Calculated properties

1. 4H-SiC, doped with 10^20.2 cm⁻³ Al, grown at 1900 °C with anion share 0.8: VASP (PBEsol with hybrid band edges) log10 of the free hole concentration p in cm⁻³ 17.59, thermal ionisation energy of the acceptor 0.354 eV, log₁₀(compensating charge density/cm⁻³) 18.32, supersaturation in energy terms 0.187 eV